{"formula": "InB4N5", "sg": "I-4, tetragonal", "xc": "r2SCAN", "lowest optical phonon at the zone centre (negative if imaginary) [cm⁻¹]": 271.7}
{"formula": "Sc5Pt4Ga", "sg": "P4/mmm", "xc": "PET-OMat-S (machine-learned potential)", "lowest optical phonon at the zone centre (negative if imaginary) [cm⁻¹]": 41.53}
{"formula": "NaRhAs", "sg": "P213, cubic", "xc": "SevenNet-0 (machine-learned potential)", "lowest optical phonon at the zone centre (negative if imaginary) [cm⁻¹]": -25.35}
{"formula": "MnGa2Al6", "sg": "P-62m, hexagonal", "xc": "MACE-MPA-0 (machine-learned potential)", "lowest optical phonon at the zone centre (negative if imaginary) [cm⁻¹]": 91.43}
{"formula": "Pt5S", "sg": "C2/m", "xc": "r2SCAN", "lowest optical phonon at the zone centre (negative if imaginary) [cm⁻¹]": -154.0}
{"formula": "HfTi2B4", "sg": "Immm, orthorhombic", "xc": "MACE-MPA-0 (machine-learned potential)", "lowest optical phonon at the zone centre (negative if imaginary) [cm⁻¹]": 174.2}
{"formula": "BaIrPbO6", "sg": "P312, trigonal", "xc": "SevenNet-l3i5 (machine-learned potential)", "lowest optical phonon at the zone centre (negative if imaginary) [cm⁻¹]": 66.30}
{"formula": "caesium tetrafluoroargentate(III)", "sg": "P4/mmm, tetragonal", "xc": "SevenNet-0 (machine-learned potential)", "lowest optical phonon at the zone centre (negative if imaginary) [cm⁻¹]": 23.10}
{"formula": "Ti2CoNiSi2", "sg": "R3m, rhombohedral", "xc": "PET-OMat-S (machine-learned potential)", "lowest optical phonon at the zone centre (negative if imaginary) [cm⁻¹]": 119.5}
{"formula": "W2Ru5Al", "sg": "Amm2, orthorhombic", "xc": "PBEsol", "lowest optical phonon at the zone centre (negative if imaginary) [cm⁻¹]": 83.68}
{"formula": "Sr2UCdO6", "sg": "Fm-3m, cubic", "xc": "PET-OMat-S (machine-learned potential)", "lowest optical phonon at the zone centre (negative if imaginary) [cm⁻¹]": -196.8}
{"formula": "Hf2TaMoS8", "sg": "P3m1, trigonal", "xc": "rVV10", "lowest optical phonon at the zone centre (negative if imaginary) [cm⁻¹]": 18.84}
{"formula": "Lu2TaNbO8", "sg": "P2, monoclinic", "xc": "SevenNet-0 (machine-learned potential)", "remark": "doubtful: it relaxed to a cell whose proportions differ from the given one's by over 8%", "lowest optical phonon at the zone centre (negative if imaginary) [cm⁻¹]": 83.84}
{"formula": "TiSn", "sg": "P63/mmc, hexagonal", "xc": "vdW-DF-cx", "lowest optical phonon at the zone centre (negative if imaginary) [cm⁻¹]": 14.80}
{"formula": "MgTiHgGa", "sg": "Pmmm", "xc": "PBEsol", "lowest optical phonon at the zone centre (negative if imaginary) [cm⁻¹]": 90.89}
{"formula": "hcp magnesium metal", "sg": "P63/mmc, hexagonal", "case": "+3% biaxial strain in (0001), no Poisson relaxation", "xc": "r2SCAN", "lowest optical phonon at the zone centre (negative if imaginary) [cm⁻¹]": 132.3}
{"formula": "TaCo4Au", "sg": "F-43m", "xc": "MACE-MPA-0 (machine-learned potential)", "lowest optical phonon at the zone centre (negative if imaginary) [cm⁻¹]": 92.67}
{"formula": "MgGeTeO6", "sg": "P312, trigonal", "xc": "PBEsol", "lowest optical phonon at the zone centre (negative if imaginary) [cm⁻¹]": 149.0, "mean electronic relative permittivity": 3.743, "long-wavelength refractive index (mean over directions)": 1.935, "birefringence (extraordinary less ordinary index)": -0.206}
{"formula": "NbInF3", "sg": "Pm-3m", "xc": "HSE06", "lowest optical phonon at the zone centre (negative if imaginary) [cm⁻¹]": -54.63}
{"formula": "Hg5ZnS2Te4", "sg": "Cm, monoclinic", "xc": "Stillinger-Weber (force field)", "lowest optical phonon at the zone centre (negative if imaginary) [cm⁻¹]": 30.82}
{"formula": "ScAu6Zn", "sg": "P4/mmm", "xc": "HSE06", "lowest optical phonon at the zone centre (negative if imaginary) [cm⁻¹]": 47.20}
{"formula": "Co2FeNi6", "sg": "C2/m, monoclinic", "xc": "MACE-MPA-0 (machine-learned potential)", "lowest optical phonon at the zone centre (negative if imaginary) [cm⁻¹]": 127.9}
{"formula": "NaBeAs", "sg": "P63/mmc", "case": "+2% biaxial strain in the (10-10) plane", "xc": "PBEsol", "lowest optical phonon at the zone centre (negative if imaginary) [cm⁻¹]": 60.33}
{"formula": "Ca2HfO4", "sg": "I4/mmm, tetragonal", "xc": "SevenNet-l3i5 (machine-learned potential)", "lowest optical phonon at the zone centre (negative if imaginary) [cm⁻¹]": -117.3}